First-principles data

| crystal | space group | theory | result |
|---|---|---|---|
| Ir₆RhV | P4/mmm | DFT (r2SCAN) | worst-axis resistivity scaling figure of merit ρ_0 × λ 6.64 ×10⁻¹⁶ Ω m² |
| Na3MgPu2S6 | C2/m | DFT (r2SCAN) | mean Bader atomic volume of sodium 9.3 Å^3; mean Bader atomic volume of magnesium 6.1 Å^3; mean Bader atomic volume of plutonium 19.3 Å^3; mean Bader atomic volume of sulfur 32.5 Å^3 |